When fluorine substituting for phosphorus in B3 aluminum phosphide is calculated with r²SCAN with HSE06 band edges (remark: a charge may not be stable; such peaks were too low in GaN), the PL peak position for radiative hole capture by the +1 charge state is 0.61 eV.

We ran hybrid DFT (HSE06) on fluorine substituting for oxygen next to silicon substituting for lanthanum in A-type lanthanum oxide (lowest-energy configuration for each charge state) (remark: not checked against measurements) and found that its lowest principal value of the force dipole tensor at defect charge q = 0 (positive when it dilates the crystal) is 0.3 eV, its intermediate eigenvalue of the elastic dipole tensor in charge state 0 (positive for lattice expansion) is 1.3 eV and its largest principal value of the elastic dipole tensor in charge state 0 (positive for lattice expansion) is 7.2 eV.

We ran ωB97M(2)//PBE0-D3(BJ) on the gas-phase reaction ZnH(NEt2) → ZnH(NHEt) + C2H4 (remark: not checked against measurements) and found that its enthalpy of activation at 298 K (one step) is 274.2 kJ/mol.

When CHOH* → HCO* + H* on the Si-terminated C54-TiSi2(111) surface is calculated with harmonic transition-state theory on r²SCAN+rVV10//rev-vdW-DF2 (remark: the same calculation in rev-vdW-DF2 missed its lab check on barriers), the log10 k_fwd (s⁻¹) at 200 °C is 8.3, the log10 k_fwd (s⁻¹) at 300 °C is 9.1, the log10 k_fwd (s⁻¹) at 400 °C is 9.7 and the log10 of the backward rate constant in site⁻¹ s⁻¹ at 300 °C and unit coverages is 1.5.

We ran rev-vdW-DF2 on the elementary step cyclo[CCCH2CH2CCCH2CH]* → cyclo[CCCH2CH2CCCHCH]* + H* on the Ru(0001) surface (remark: not checked against measurements) and found that its surface reaction energy ΔE, each adsorbate in its own cell is -0.28 eV.

When MoCl5 adsorbed on a full inhibitor layer of iodoethane (bound by EtI → C2H4* + I* + ½ H2; 2.7 per nm²), less one molecule per cell, on bare W(110) surface (1.48 nm² slab cell, gas phase at 10 Pa) is calculated with transition-state theory on r²SCAN+rVV10 (remark: not checked against measurements; the inhibitors move aside, over an unknown barrier; the reference layer relaxed to a lower form; with estimated vibrations), the log₁₀ of the equilibrium fractional surface coverage of the undissociated molecule at 400 °C, reactions excluded is 0.0.

We ran DFT (r2SCAN) on fcc Rh(111) with one adsorbed Ti atom per cell (100 Å² surface cell) and found that its mean Rh–Ti bond distance across the interface between added atoms and substrate is 2.29 Å.

When wurtzite-structure AlN with 33.3% of its cation sites occupied by Sc ((0001)-oriented film at -3% biaxial strain, single Al32Sc16N48 special quasirandom structure, lowest unconstrained polarization-switching path found for 48 formula units) is calculated with HSE06 on r²SCAN+rVV10 geometries (remark: not checked against measurements), the ferroelectric switching barrier is 61.2 meV per formula unit.

When AlIr [Pm-3m, #221] is calculated with PBEsol + non-self-consistent spin-orbit coupling on rescaled r²SCAN geometries (remark: not checked against measurements), the bulk ballistic conductance per unit area along [100] at 300 K is 0.326 ×10¹⁵ S/m².

We ran r²SCAN+rVV10 with HSE06 band edges on nitrogen substituting for selenium in γ-indium monoselenide [R3m, #160] (site 3a, first shell 3 × In at 2.65 Å on average, in the dopant's best-case growth limit, with N at -1.03 eV and Se at -1.31 eV versus their elemental reference phases) (remark: not checked against measurements) and found that its formation energy at the VBM for charge state 0 is 2.83 eV, its formation energy at the VBM for charge state -1 is 3.00 eV and its midgap formation energy is 2.43 eV.

We ran DFT-LDA on wurtzite AlN with charge-compensating vacancies on 2.08% of cation sites and 2.08% of N sites (mechanically free, Al47N47 cell, homogeneous polarity inversion along the layered hexagonal pathway) (remark: the same calculation in r2SCAN+rVV10 missed its lab check; real films switch at far lower fields) and found that its intrinsic coercive field from the maximum slope of the switching path, forward is 24.3 MV/cm and its intrinsic switching field from the maximum slope of the energy path, backward is 24.4 MV/cm.

We ran rev-vdW-DF2 on SiN(CH3)2 adspecies on the Si-terminated (011) surface of IrSi (cell axes b < a < c) and found that its net QTAIM charge on the adsorbate is 0.28 e, its work function shift on adsorption at 1 adsorbate per 1.57 nm² is -0.56 eV and its largest harmonic frequency of the adsorbed species is 3014 cm-1.